LaCa₂N₂ in R3̄m | r2SCAN+rVV10 | calculated density 3.72 g cm⁻³ | decomposition energy ΔE_d (compound minus competing phases) 24 meV/atom | atomization energy per atom 4.82 eV/atom | total DOS at the Fermi energy 0.16 per eV per atom
CuZnSe2 in R3m | optB86b-vdW | calculated density 5.50 g cm⁻³ | decomposition energy ΔE_d (compound minus competing phases) 37 meV/atom | total DOS at the Fermi energy 0.48 per eV per atom
GaSc₄S₂ in Cmcm | r2SCAN | calculated density 3.80 g cm⁻³ | decomposition energy ΔE_d (compound minus competing phases) 3 meV/atom | atomization energy per atom 5.00 eV/atom | total DOS at the Fermi energy 0.63 per eV per atom
Ba2PdPt in P-3m1 | r2SCAN | calculated density 7.79 g cm⁻³ | decomposition energy ΔE_d (compound minus competing phases) -8 meV/atom | atomization energy per atom 4.21 eV/atom | total DOS at the Fermi energy 0.25 per eV per atom
SrO₂ in Pa3̄ | r2SCAN | calculated density 4.17 g cm⁻³ | decomposition energy ΔE_d (compound minus competing phases) 110 meV/atom | atomization energy per atom 4.48 eV/atom; vs expt.: SrO2 (I4/mmm): density 4.78 g/cm³
Co₇CaF₁₆ in I422 | r2SCAN+U | calculated density 4.86 g cm⁻³ | decomposition energy ΔE_d (compound minus competing phases) 48 meV/atom
Co in Fm-3m, no spin | r2SCAN | calculated density 9.85 g cm⁻³ | atomization energy per atom 4.23 eV/atom | total DOS at the Fermi energy 1.856 per eV per atom; vs expt.: Co (fcc, Fm-3m): density 8.8 g/cm³ (298 K), cohesive energy 4.56 eV per atom (heat of atomization at 298 K)
V₃MgO₄ in I4/mmm | r2SCAN+U | calculated density 5.04 g cm⁻³ | decomposition energy ΔE_d (compound minus competing phases) 18 meV/atom
Cu₂LaO₄ in C2/c | r2SCAN+U+rVV10 | calculated density 6.56 g cm⁻³ | decomposition energy ΔE_d (compound minus competing phases) -9 meV/atom
Hg2HfSe2 in P-3m1 | r2SCAN+rVV10 | calculated density 9.10 g cm⁻³ | decomposition energy ΔE_d (compound minus competing phases) 48 meV/atom | atomization energy per atom 3.59 eV/atom
HfNb2C3 in Immm | r2SCAN | calculated density 9.54 g cm⁻³ | decomposition energy ΔE_d (compound minus competing phases) 6 meV/atom | atomization energy per atom 7.81 eV/atom | total DOS at the Fermi energy 0.29 per eV per atom
ZrSc₅N₄ in F222 | r2SCAN+rVV10 | calculated density 4.41 g cm⁻³ | decomposition energy ΔE_d (compound minus competing phases) 40 meV/atom | atomization energy per atom 6.40 eV/atom | total DOS at the Fermi energy 0.31 per eV per atom